First-principles data

Q: What does r2SCAN with spin–orbit coupling give for CB electrons in rhombohedral zinc orthosilicate (R-3)?
A: The Seebeck coefficient at 300 K (doping 1e+18 per cm³) is -372 μV/K, the Seebeck coefficient at 300 K (doping 1e+19 per cm³) is -184 μV/K and the Seebeck coefficient at 300 K (doping 1e+20 per cm³) is -55 μV/K.

Q: What does r2SCAN with spin–orbit coupling give for mobile holes (h⁺) in tetragonal Hf₃Pt₄Bi₂Sb₂ (I-42m) (remark: The undoped crystal's own electrons and holes change the coefficient by 10 μV/K or more up to 10¹⁸ per cm³ at 600 K and up to 10¹⁹ at 900 K, and the second set's often at heavier doping and lower temperature too. Those values, of which some even have their sign reversed, hang on the gap, and on giving electrons and holes the same relaxation time. HSE06 gives these bands a gap of 0.71 eV)?
A: The Seebeck coefficient at 300 K (doping 1e+18 per cm³) is 507 μV/K, the Seebeck coefficient at 300 K (doping 1e+19 per cm³) is 313 μV/K, the Seebeck coefficient at 300 K (doping 1e+20 per cm³) is 145 μV/K and the Seebeck coefficient at 300 K (doping 1e+21 per cm³) is 46 μV/K.

Q: What does r2SCAN with spin–orbit coupling give for CB electrons in tetragonal PZT 75/25 (I4mm)?
A: The Seebeck coefficient at 300 K (doping 1e+18 per cm³) is -368 μV/K, the Seebeck coefficient at 300 K (doping 1e+19 per cm³) is -179 μV/K and the Seebeck coefficient at 300 K (doping 1e+20 per cm³) is -52 μV/K.

Q: What does HSE06 with spin–orbit coupling give for holes in Mg2C3 (C2/m)?
A: The Seebeck coefficient at 300 K (doping 1e+18 per cm³) is 579 μV/K, the Seebeck coefficient at 300 K (doping 1e+19 per cm³) is 381 μV/K, the Seebeck coefficient at 300 K (doping 1e+20 per cm³) is 190 μV/K and the Seebeck coefficient at 300 K (doping 1e+21 per cm³) is 100 μV/K.

Task: estimate the r2SCAN with spin–orbit coupling result for CB electrons in monoclinic BaSb₂ (P2₁/m) (remark: The undoped crystal's own electrons and holes change the coefficient by 10 μV/K or more up to 10²⁰ per cm³ at 300 K, up to 10²⁰ at 600 K and up to 10²¹ at 900 K, and the second set's often at heavier doping and lower temperature too. Those values hang on the overlap, and on giving electrons and holes the same relaxation time. r2SCAN can close a real gap).
Answer: Seebeck coefficient at 300 K (doping 1e+18 per cm³) -32 μV/K, Seebeck coefficient at 300 K (doping 1e+19 per cm³) -36 μV/K, Seebeck coefficient at 300 K (doping 1e+20 per cm³) -61 μV/K and Seebeck coefficient at 300 K (doping 1e+21 per cm³) -41 μV/K

Task: estimate the r2SCAN with spin–orbit coupling result for CB electrons in orthorhombic Li₅ReN₄ (Pmmn).
Answer: Seebeck coefficient at 300 K (doping 1e+18 per cm³) -596 μV/K, Seebeck coefficient at 300 K (doping 1e+19 per cm³) -398 μV/K, Seebeck coefficient at 300 K (doping 1e+20 per cm³) -208 μV/K and Seebeck coefficient at 300 K (doping 1e+21 per cm³) -68 μV/K

Task: estimate the HSE06 with spin–orbit coupling result for electrons in AgSeF5 (Cc).
Answer: Seebeck coefficient at 300 K (doping 1e+18 per cm³) -593 μV/K, Seebeck coefficient at 300 K (doping 1e+19 per cm³) -395 μV/K, Seebeck coefficient at 300 K (doping 1e+20 per cm³) -205 μV/K and Seebeck coefficient at 300 K (doping 1e+21 per cm³) -64 μV/K

Task: estimate the HSE06 with spin–orbit coupling result for electrons in SrCaAs2O7 (P-1).
Answer: Seebeck coefficient at 300 K (doping 1e+18 per cm³) -398 μV/K, Seebeck coefficient at 300 K (doping 1e+19 per cm³) -208 μV/K and Seebeck coefficient at 300 K (doping 1e+20 per cm³) -65 μV/K

Q: What does r2SCAN with spin–orbit coupling give for mobile holes (h⁺) in rhombohedral ordered GeSe₀.₅S₀.₅ (R3m) (remark: The undoped crystal's own electrons and holes change the coefficient by 10 μV/K or more up to 10¹⁹ per cm³ at 600 K and up to 10²⁰ at 900 K, and the second set's often at heavier doping and lower temperature too. Those values, of which some even have their sign reversed, hang on the gap, and on giving electrons and holes the same relaxation time. r2SCAN usually makes a gap too narrow. HSE06 gives these bands a gap of 0.64 eV)?
A: The Seebeck coefficient at 300 K (doping 1e+18 per cm³) is 462 μV/K, the Seebeck coefficient at 300 K (doping 1e+19 per cm³) is 268 μV/K, the Seebeck coefficient at 300 K (doping 1e+20 per cm³) is 98 μV/K and the Seebeck coefficient at 300 K (doping 1e+21 per cm³) is 20 μV/K.

Task: estimate the HSE06 with spin–orbit coupling result for holes in SrAl2GeO6 (C2/c).
Answer: Seebeck coefficient at 300 K (doping 1e+18 per cm³) 589 μV/K, Seebeck coefficient at 300 K (doping 1e+19 per cm³) 392 μV/K, Seebeck coefficient at 300 K (doping 1e+20 per cm³) 202 μV/K and Seebeck coefficient at 300 K (doping 1e+21 per cm³) 67 μV/K

Q: What does HSE06 with spin–orbit coupling give for holes in Ag2HgGeSeS3 (Cm)?
A: The Seebeck coefficient at 300 K (doping 1e+18 per cm³) is 574 μV/K, the Seebeck coefficient at 300 K (doping 1e+19 per cm³) is 380 μV/K, the Seebeck coefficient at 300 K (doping 1e+20 per cm³) is 212 μV/K and the Seebeck coefficient at 300 K (doping 1e+21 per cm³) is 78 μV/K.

Task: estimate the HSE06 with spin–orbit coupling result for holes in famatinite Cu3SbS4 (I-42m).
Answer: Seebeck coefficient at 300 K (doping 1e+18 per cm³) 568 μV/K, Seebeck coefficient at 300 K (doping 1e+19 per cm³) 370 μV/K, Seebeck coefficient at 300 K (doping 1e+20 per cm³) 183 μV/K and Seebeck coefficient at 300 K (doping 1e+21 per cm³) 54 μV/K

Q: What does HSE06 with spin–orbit coupling give for holes in ZnSb2F8 (C2/m)?
A: The Seebeck coefficient at 300 K (doping 1e+18 per cm³) is 716 μV/K, the Seebeck coefficient at 300 K (doping 1e+19 per cm³) is 518 μV/K, the Seebeck coefficient at 300 K (doping 1e+20 per cm³) is 322 μV/K and the Seebeck coefficient at 300 K (doping 1e+21 per cm³) is 136 μV/K.

Q: What does HSE06 with spin–orbit coupling give for mobile holes (h⁺) in tetragonal Mg₂CdZnO₄ (I-42m)?
A: The Seebeck coefficient at 300 K (doping 1e+18 per cm³) is 670 μV/K, the Seebeck coefficient at 300 K (doping 1e+19 per cm³) is 472 μV/K, the Seebeck coefficient at 300 K (doping 1e+20 per cm³) is 278 μV/K and the Seebeck coefficient at 300 K (doping 1e+21 per cm³) is 117 μV/K.

Q: What does r2SCAN with spin–orbit coupling give for CB electrons in orthorhombic ErSeI (Pmmn)?
A: The Seebeck coefficient at 300 K (doping 1e+18 per cm³) is -555 μV/K, the Seebeck coefficient at 300 K (doping 1e+19 per cm³) is -363 μV/K, the Seebeck coefficient at 300 K (doping 1e+20 per cm³) is -203 μV/K and the Seebeck coefficient at 300 K (doping 1e+21 per cm³) is -87 μV/K.

Task: estimate the r2SCAN with spin–orbit coupling result for mobile holes (h⁺) in monoclinic LaAsP₄ (P2₁/m) (remark: The undoped crystal's own electrons and holes change the coefficient by 10 μV/K or more up to 10¹⁸ per cm³ at 300 K, up to 10¹⁹ at 600 K and up to 10²⁰ at 900 K, and the second set's often at heavier doping and lower temperature too. Those values, of which some even have their sign reversed, hang on the gap, and on giving electrons and holes the same relaxation time. r2SCAN usually makes a gap too narrow. HSE06 gives these bands a gap of 0.63 eV).
Answer: Seebeck coefficient at 300 K (doping 1e+18 per cm³) 532 μV/K, Seebeck coefficient at 300 K (doping 1e+19 per cm³) 379 μV/K, Seebeck coefficient at 300 K (doping 1e+20 per cm³) 206 μV/K and Seebeck coefficient at 300 K (doping 1e+21 per cm³) 65 μV/K